First-principles data

gaseous WO2(NMe2)2, name: bis(dimethylamido)dioxotungsten / binary-encounter-Bethe (BEB) theory on G0W0 levels//ωB97X-D3(BJ) (remark: not checked against measurements) / total electron-impact ionization cross section at 70 eV 24.5 Å² / total electron-impact ionization cross section at 100 eV 24.2 Å² / total electron-impact ionization cross section at 200 eV 19.7 Å² / total electron-impact ionization cross section at 500 eV 11.8 Å² / total electron-impact ionization cross section at 1000 eV 7.19 Å²